Computed values

Crystal; Symmetry; System; Method; Remark; Result
gas-phase reaction BH2OCH(CH2N(CH3)2)(CH3) → CH3N(CH3)CH2CHCH2 + BH2OH; -; -; transition-state theory on ωB97M(2)//PBE0-D3(BJ) with Lindemann falloff; the same calculation in ωB97M-V missed its lab check on main-group rates; log10 of the rate constant in s⁻¹ (300 °C, in 100 Pa of N2) -10.4
the product complex of the gas-phase ligand exchange Ti(CH3)Cl3 + BH3 → TiHCl3 + BH2CH3; -; singlet; ωB97X-D3(BJ); -; "Ti-C distance (bond that the reaction breaks) 3.69 Å; Ti-C Mayer bond order (bond that the reaction breaks) 0.00; B-H distance (bond that the reaction breaks) 1.27 Å; B-H Mayer bond order (bond that the reaction breaks) 0.64; Ti-H distance (bond that the reaction forms) 1.91 Å; Ti-H Mayer bond order (bond that the reaction forms) 0.32"
(334) symmetrical tilt grain boundary with a Σ17 misorientation about [1-10] in face-centred cubic aluminum; -; -; r²SCAN; not checked against measurements; work of separation 1.49 J/m²
superlattice of alternating rutile TiO2 and SiO2 layers in the (100) orientation; -; 2 and 2 cation planes in turn, stress-free, space group Pmn21, the ideal rutile cell's axes, single domain at 0 K and fixed strain; LDA; "the same calculation in r2SCAN+rVV10 missed its lab check; undoped rutile TiO2 comes out much too soft"; "mean static permittivity 39.2; static permittivity normal to the layers 21.0; static permittivity along a 21.0; static permittivity along b 23.3; static permittivity along c 73.3"
ordered Hf0.5Zr0.5O2; Pc, No. 7; strontium at the hafnium position (SrHf), an ordered alloy, in its lowest form at each charge; r²SCAN; not checked against measurements; "lowest principal value of the elastic dipole (positive if it expands the crystal) (charge 0) 15.3 eV; middle principal value of the elastic dipole (positive if it expands the crystal) (charge 0) 18.8 eV; highest principal value of the elastic dipole (positive if it expands the crystal) (charge 0) 25.1 eV"
amorphous WO3 with an OH density of 4.1 nm⁻², as a model of native W oxide; -; "reaction O-H* + Hf(NMe2)4 → O-Hf(NMe2)3* + HNMe2 (with further changes of bonds; Hf(NMe2)4 = tetrakis(dimethylamido)hafnium), 1.46 nm² cell, gas at 10 Pa"; transition-state theory on optB88-vdW//r2SCAN+rVV10; "r2SCAN+rVV10 missed its lab check on sticking probabilities; an upper limit; from a constrained structure, not a true saddle; includes a surface proton's move; one patch of a glass that a learned potential made; other bonds change too; with estimated vibrations"; "log10 of the net rate per site in s⁻¹, ignoring competing reactions (150 °C) 3.4; log10 of the net rate per site in s⁻¹, ignoring competing reactions (250 °C) 4.0; log10 of the net rate per site in s⁻¹, ignoring competing reactions (350 °C) 3.6; log10 of the net rate per site in s⁻¹, ignoring competing reactions (450 °C) 2.6"
rock-salt titanium(IV) carbide; Fm-3m, No. 225; nitrogen at the carbon position (NC); GGA-PBEsol; not checked against measurements; "change in formation energy at a hydrostatic volume change of -1.5% -32 meV; change in formation energy at a hydrostatic volume change of +1.5% 32 meV; change in formation energy at -2% biaxial strain in the (001) plane -70 meV; change in formation energy at +2% biaxial strain in the (001) plane 61 meV; change in formation energy at -1% strain under uniaxial stress along [100] -14 meV; change in formation energy at +1% strain under uniaxial stress along [100] 13 meV"
tantalum(IV) oxide; I41/a, No. 88; -; rev-vdW-DF2; -; "shortest O-O distance 2.698 Å; shortest O-Ta distance 1.958 Å; shortest Ta-Ta distance 2.709 Å"
GaN:Ca,Si (25 and 25 cat%, respectively), layered hexagonal structure with the layers fixed flat; -; stress-free, one quasi-random Ga24Ca12Si12N48 cell; r2SCAN+rVV10; -; "effective coordination number of N 2.8; mean bond length of N 1.876 Å"
the reaction CH2C(C)CH2* → CH2C(C)CH* + H* on Ru(0001); -; -; r2SCAN+rVV10//rev-vdW-DF2; not checked against measurements; reaction energy (each species adsorbed separately) 0.06 eV
isolated slab with 6 metal-atom layers built from bulk ferroelectric Pca21 ZrO2 in the (110) orientation; -; polar axis c, bare; r2SCAN+rVV10; not checked against measurements; "surface stress along the cell's 5.08 Å edge (positive if tensile) -2.45 N/m; surface stress perpendicular to the cell's 5.08 Å edge (positive if tensile) 0.71 N/m; magnitude of the shear surface stress along the cell's 5.08 Å edge 0.01 N/m"
HNMe2 adsorbed on amorphous Al2O3 with 7.2 F per nm²; -; coverage 0.90 per nm², intact; r2SCAN+rVV10; "one small patch, and a learned potential made the glass; the surface is metastable, as it has a lower form"; "net Bader charge on the adsorbate 0.06 e; vacuum level shift on adsorption -1.10 eV"
pristine NiAl (110) facet; -; Si atom (bonded to 2 N and 2 C) of intact adsorbed SiMe2(NMe2)2, coverage 1.08 per nm²; PBEsol ΔSCF on r2SCAN+rVV10 geometries; "its lab check passed, but had no case like this; the hole is probably overscreened in this small cell"; core-level Si 2p3/2 binding energy (from the Fermi level, calibrated to one measured line) 102.14 eV
non-crystalline Ta2O5 with 4.7 surface OH groups per square nanometer; -; "reaction [C5H7O2]* + Ru(EtCp)2 → EtCp* + [C5H7O2]Ru(EtCp)* (Ru(EtCp)2 = bis(ethylcyclopentadienyl)ruthenium) at a full inhibitor layer of acetylacetone (enol) (bound by Hacac + OH* → C5H7O2* + H2O; 3.1 per nm²), 1.27 nm² cell, gas at 10 Pa"; transition-state theory on r2SCAN+rVV10; "not checked against measurements; a higher saddle may lie on the way; crowded by its periodic images; from a constrained structure, not a true saddle; one patch of a glass that a learned potential made; the constraint may raise the top; the slab has a lower form; with estimated vibrations"; "log10 of the prefactor of the reaction from the adsorbed state in s⁻¹ (250 °C) 12.0; log10 of the rate constant of the reaction from the adsorbed state in s⁻¹ (250 °C) -29.3"
4-layer stack of InSe in AbbA CaaC AccA CbbC stacking; -; sites lettered from the bottom, anions in capitals; HSE06 on r2SCAN+rVV10 geometries; not checked against measurements; "mean electrostatic potential at layer 2's atoms minus layer 1's (from the bottom) 12.9 mV; mean electrostatic potential at layer 3's atoms minus layer 2's (from the bottom) 0.0 mV; mean electrostatic potential at layer 4's atoms minus layer 3's (from the bottom) -12.9 mV"
ceria (CeO2); Fm-3m; interstitial F; DD-RSH-CAM; "r2SCAN misplaces the host's 4f levels; a lower state may be missing; the guest may have taken a host atom's site; this method missed its lab check"; "transition level above valence band (+3/+1) 1.59 eV; transition level below conduction band (+3/+1) 3.54 eV; transition level above valence band (+1/-1) 2.15 eV; transition level below conduction band (+1/-1) 2.99 eV"
Si0.5Ge0.5(100)-(2×1), with one H on each dimer atom, after replacing 1.6 H per nm² by I; -; removal of one surface atom as GeI(g), 1.23 nm² cell; r2SCAN+rVV10; "not checked against measurements; an upper bound; one random arrangement of the alloy"; removal energy (at the easiest site found, with any ligands taken from the surface) 5.37 eV
Si(100)-(2×1), with one F on each dimer atom; -; "etch step F2(g) → F (on a further Si and a further Si) + F (on a further Si), with the surface's Si-Si parted (the first reaction of F2 near the Si-Si back bond of (*Si)SiF3; once the site has reacted with 2 F2; Ge in place of one of the site's Si neighbours), 1.18 nm² cell"; RPBE//r2SCAN+rVV10; "not checked against measurements; a ligand bridges two atoms, which the equation doesn't show"; reaction energy (from the separated reactants to the product) -4.73 eV
indium gallium zinc oxide; P2/m, No. 10; tin-vacancy pair (SnGa–VGa), Ga and Zn ordered in rows, charge -1, spin 1/2, about C1 symmetry, nucleus: O with 2 Ga at 1.88 to 2.21 Å and 2 Zn at 1.98 to 1.99 Å, 2.55 Å from the atom with the most spin; r2SCAN on HSE06 geometries; "this charge is never the stable one; in a test radical the isotropic part was over 25% off the all-electron value"; "isotropic ¹⁷O hyperfine coupling a -23.3 MHz; axial ¹⁷O hyperfine coupling b (A∥ = a + 2b) -14.9 MHz"
SiOCH, modeled as methylated amorphous SiO2 with 2.8 Si-CH3 and 1.4 OH per nm²; -; reaction O-H* + Mo(NMe2)4 → O-Mo(NMe2)3* + HNMe2 (Mo(NMe2)4 = tetrakis(dimethylamido)molybdenum), 1.45 nm² cell; HSE06-D3(BJ)//r2SCAN+rVV10; "not checked against measurements; one patch of a glass that a learned potential made; the slab may have a lower form"; "reaction energy (from the separated reactants to the separated products) -0.92 eV; reaction energy (from the separated reactants to the separated products, with the surface annealed) -0.99 eV"
amorphous indium gallium zinc oxide with an atomic ratio of In:Ga:Zn = 10:1:1; -; O atom (bonded to 3 In at 2.09 to 2.30 Å), defect-free, quenched sample 4; r²SCAN; "such values missed their lab check; a learned potential made the glass"; "quadrupole coupling C_Q of ¹⁷O 5.03 MHz; field-gradient asymmetry η 0.69"
atomic Si adsorbed on Mo(110) precovered with 14.3 Si per nm²; -; 1.12 nm² cell; rev-vdW-DF2; "the surface itself rearranges; the layer rearranges into a higher form than its reference, and a lower one may exist"; "net Bader charge on the adsorbate -0.16 e; work function change on adsorption -0.01 eV; highest harmonic wavenumber of the adsorbate 302 cm-1"
bare TiN(100); -; "reaction [C5H4N]* + Ru(tmm)(CO)3 → [C5H4N]Ru(tmm)(CO)2* + CO (Ru(tmm)(CO)3 = tricarbonyl(trimethylenemethane)ruthenium) at a full inhibitor layer of pyridine (bound by pyridine → C5H4N* + ½ H2; 4.5 per nm²), less one molecule per cell,, 1.78 nm² cell, gas at 10 Pa"; transition-state theory on optB88-vdW//r2SCAN+rVV10; "not checked against measurements; from a constrained structure, not a true saddle; the final products' energy is unknown; with estimated vibrations"; "log10 of the net rate per site in s⁻¹, ignoring competing reactions (150 °C) -52.0; log10 of the net rate per site in s⁻¹, ignoring competing reactions (250 °C) -42.5; log10 of the net rate per site in s⁻¹, ignoring competing reactions (350 °C) -36.0"
InSb; F-43m; Cd on In's site at the intrinsic stacking fault on (111), charge -1; PBEsol on rescaled r2SCAN geometries (VASP); "not checked against measurements; uncertain by about 0.005 eV from the potential step across the fault"; "segregation energy (on the site nearest the fault plane, negative if bound, from the side of the polar fault on which the guest's energy is lower) 0.016 eV; segregation energy (on the lowest site near the fault, negative if bound, from the side of the polar fault on which the guest's energy is lower) 0.001 eV"